Simulation summary

## Mo native oxide, modeled as a-MoO3 with 4.1 OH/nm², inhibitor layer of trimethoxy(propyl)silane (bound by Si(nPr)(OMe)3 → SiC5H13O2* + CH3O*), surface cell area 1.46 nm², 0.7 molecules nm⁻²
r²SCAN+rVV10 results
remark: one patch of a glass that a learned potential made; the reference surface relaxed to a lower form
van der Waals footprint of the molecules as a fraction of the surface area: 0.41
diameter of the largest opening between the molecules: 7.7 Å
average adsorbate height above the surface (to the top atom of each molecule): 2.7 Å

## bare Cu(111), inhibitor layer of (dimethylamino)dimethyl(octyl)silane (bound by SiMe2(nOct)(NMe2) → SiC12H28N* + ½ H2), 1.48 nm² cell, 0.7 molecules per nm²
r²SCAN+rVV10 results
van der Waals footprint of the molecules as a fraction of the surface area: 0.54
diameter of the largest opening between the molecules: 6.1 Å
average adsorbate height above the surface (to the top atom of each molecule): 5.4 Å

## non-crystalline HfO2 with 6.7 surface OH groups per square nanometer, inhibitor layer of benzotriazole (bound by benzotriazole + OH* → C6H4N3* + H2O), surface cell area 1.19 nm², 0.8 molecules nm⁻²
r²SCAN+rVV10 results
remark: one patch of a glass that a learned potential made
van der Waals footprint of the molecules as a fraction of the surface area: 0.21
diameter of the largest opening between the molecules: 7.9 Å
average adsorbate height above the surface (to the top atom of each molecule): 4.4 Å

## TiN(100) (clean surface), inhibitor layer of acetic acid (bound by AcOH → C2H3O2* + ½ H2), surface cell area 1.78 nm², 0.6 molecules nm⁻²
r²SCAN+rVV10 results
van der Waals footprint of the molecules as a fraction of the surface area: 0.09
diameter of the largest opening between the molecules: 13.8 Å
average adsorbate height above the surface (to the top atom of each molecule): 4.5 Å